{"formula": "AgSb2F12", "sg": "P-1", "xc": "r2SCAN+rVV10 and HSE06", "ωLO,max [cm⁻¹]": 721}